{"formula": "YCuPb", "sg": "No. 186", "case": "(10-10)-oriented surface, 7.9 Å film", "xc": "HSE03", "computed band gap [eV]": 0.0}
{"formula": "tetragonal lead titanate", "case": "vanadium substitutional on Ti, 12.5% V", "xc": "r2SCAN+rVV10", "remark": "doubtful: it relaxed to a cell whose proportions differ from the given one's by over 8%", "computed widest gap near the Fermi level [eV]": 1.137, "computed gap between filled and empty levels [eV]": 1.137}
{"formula": "Ca2Cu2PAs", "sg": "P-6m2", "case": "(11-20) surface, 6.1 Å film", "xc": "BEEF-vdW", "surface energy [J/m2]": 1.0}
{"formula": "ditantalum silicide", "sg": "No. 62", "case": "(100)-oriented surface, 13.4 Å film", "xc": "HSE06", "remark": "doubtful: it includes the strain energy of another functional's geometry", "surface energy [J/m2]": 3.5}
{"formula": "Fe2P-type Pt2Ge", "xc": "PBEsol", "density of states within about 0.4 eV of the Fermi level [states/eV per atom]": 0.263}
{"formula": "RbNaCuP", "sg": "No. 11", "xc": "MACE-MPA-0 (machine-learned potential)", "shear modulus (Hill average) [GPa]": 9.93, "Young's modulus (Hill average) [GPa]": 25.26, "Poisson's ratio (Hill average)": 0.272, "longitudinal speed of sound in a polycrystal [km/s]": 3.186, "transverse speed of sound in a polycrystal [km/s]": 1.783, "elastic Debye temperature [K]": 197.0}
{"formula": "BaMgAg2In", "sg": "No. 119", "case": "(100)-oriented surface, 4.5 Å film", "xc": "r²SCAN", "work function [eV]": 2.8}
{"formula": "V3Ir5", "sg": "No. 38", "xc": "PET-OMat-S (machine-learned potential)", "formation energy [eV/atom]": -0.5}